{"compound": "Sc-Zr-Ni compound ScZr3Ni2", "space_group": "Fmm2, no. 42", "method": "r²SCAN", "magnetic moment per atom [μB/atom]": 0.00}
{"compound": "cerium iridium nitride Ce2IrN3", "space_group": "Immm, no. 71", "method": "r²SCAN", "remark": "the magnetic order is undecided", "magnetic moment per atom [μB/atom]": 0.14}
{"compound": "rubidium strontium bismuth oxide RbSrBiO3", "space_group": "P3, no. 143", "method": "r²SCAN", "magnetic moment per atom [μB/atom]": 0.00}
{"compound": "Mg-Au-Al compound MgAu2Al", "space_group": "Fm-3m, no. 225", "method": "r²SCAN", "magnetic moment per atom [μB/atom]": 0.00}
{"compound": "Ti6PbSb", "space_group": "Pm-3", "method": "r²SCAN", "magnetic moment per atom [μB/atom]": 0.74}
{"compound": "stumpflite (PtSb)", "method": "r²SCAN", "magnetic moment per atom [μB/atom]": 0.00}
{"compound": "KLi2CuF5", "space_group": "Amm2", "method": "r²SCAN", "magnetic moment per atom [μB/atom]": 0.00}
{"compound": "rubidium cadmium bromide Rb4CdBr6", "space_group": "R-3c, no. 167", "method": "r2SCAN+rVV10", "magnetic moment per atom [μB/atom]": 0.00}
{"compound": "matlockite-type CaHBr", "method": "rev-vdW-DF2", "magnetic moment per atom [μB/atom]": 0.00}
{"compound": "Sr2ZrO3", "space_group": "Immm", "method": "r²SCAN", "magnetic moment per atom [μB/atom]": 0.00}
{"compound": "AgScSeS", "space_group": "F-43m, no. 216", "method": "r²SCAN", "magnetic moment per atom [μB/atom]": 0.00}
{"compound": "Al8C3N4", "space_group": "R-3m", "method": "r²SCAN", "magnetic moment per atom [μB/atom]": 0.00}
{"compound": "Na2Ti(BO3)2", "space_group": "R-3, no. 148", "method": "r²SCAN", "magnetic moment per atom [μB/atom]": 0.00}
{"compound": "Pb3TeI3Cl", "space_group": "P-3m1", "method": "vdW-DF3-opt2", "magnetic moment per atom [μB/atom]": 0.00}
{"compound": "sodium beryllium arsenide NaBeAs", "space_group": "P63/mmc, no. 194", "method": "HSE", "magnetic moment per atom [μB/atom]": 0.00}
{"compound": "strontium osmium hydride Sr2OsH6", "space_group": "Fm-3m, no. 225", "method": "r2SCAN+D3", "magnetic moment per atom [μB/atom]": 0.00}
{"compound": "Sc-Au-Al compound ScAuAl", "space_group": "P-62m, no. 189", "method": "r²SCAN", "magnetic moment per atom [μB/atom]": 0.00}
{"compound": "TaSiAs", "space_group": "P4/nmm, no. 129", "method": "optB86b-vdW", "magnetic moment per atom [μB/atom]": 0.00}
{"compound": "zirconium telluride ZrTe3", "space_group": "P21/m, no. 11", "method": "r2SCAN+rVV10", "magnetic moment per atom [μB/atom]": 0.00}
{"compound": "barium palladium platinum oxide BaPdPtO4", "space_group": "Pnma, no. 62", "method": "r²SCAN", "magnetic moment per atom [μB/atom]": 0.00}
{"compound": "Hf2N2Se", "space_group": "Immm, no. 71", "method": "r²SCAN", "magnetic moment per atom [μB/atom]": 0.00}
{"compound": "TiNbPS", "space_group": "P3m1, no. 156", "method": "r²SCAN", "magnetic moment per atom [μB/atom]": 0.00}
{"compound": "nickel beryllium germanide Ni4Be3Ge", "space_group": "Im-3m, no. 229", "method": "r²SCAN", "magnetic moment per atom [μB/atom]": 0.00}
{"compound": "lanthanum gold antimonide LaAuSb", "space_group": "P63/mmc, no. 194", "method": "r2SCAN+rVV10", "magnetic moment per atom [μB/atom]": 0.00}